Calculated properties

[DFT (PBEsol)] Ta diffusion along the coincidence interface of Ru(0001) with Ti-terminated TiN(111), matched at 16:13 surface cells, rotated by 13.9°, TiN strained by 0.3% and 0.3% (remark: the same calculation in r2SCAN missed its lab check; an idealized interface): energy of substitutional Ta relative to the lowest-energy Ta configuration there = 0.00 eV, E(Ta_Ru + V_Ru pair) − E(most stable Ta state there) = 1.74 eV